Computed values

[HISS] SiO2 on Si0.75Ge0.25(001) coherently strained to Si, Si dangling bond (backed by two Si and one Ge, a model of the Pb1 centre) near the interface, 1.0 Å into the Si0.75Ge0.25 from interface 1, total charge +1, reaction: Si-H + H on an anion → bare Si + H2 (remark: one path at one site in one model; the H2 is bound to the site; the same calculation in HSE06 missed its lab check): E_saddle w.r.t. isolated dangling bond (q = 0) + H2(g) + hole at the Si0.75Ge0.25 VB edge = 0.31 eV, energy of the reaction end point, taking the isolated charge-neutral dangling bond plus H2(g) plus a hole at the Si0.75Ge0.25 VBM as zero = 0.15 eV
[HSE06] a Si dangling bond (backed by two Si and one Ge) near the interface of HfO2/SiO2 on Si0.75Ge0.25(001) strained to Si, 0.4 Å into the Si0.75Ge0.25 from interface 1, the upper (001) face of Si0.75Ge0.25 against SiO2, total charge +1, reaction: Si-H + H on an anion → bare Si + H2 (remark: one path at one site in one model; this method missed its lab check): E_saddle w.r.t. isolated dangling bond (q = 0) + H2(g) + hole at the Si0.75Ge0.25 VB edge = 0.90 eV, energy of the reaction end point, taking the isolated charge-neutral dangling bond plus H2(g) plus a hole at the Si0.75Ge0.25 VBM as zero = 0.05 eV